[Au(C2H3O2)2(H2O)2]⁺ dissolved in water, square planar, singlet, ligand bound by 2 carboxyl O; ligand, in any protonation state: acetate by ωB97M-V/SMD//B3LYP-D4 with no outer waters → Wiberg bond order from Au to the ligand's carboxyl O 0.46, Wiberg bond order from Au to water 0.37